| Compound | Symmetry | Theory | V/N [Å^3/atom] |
|---|---|---|---|
| Al₃In₃PAs₅ | P1, triclinic | HSE06 | 25 |
| CaCr₂B₆ | Immm, orthorhombic | HSE06 | 9 |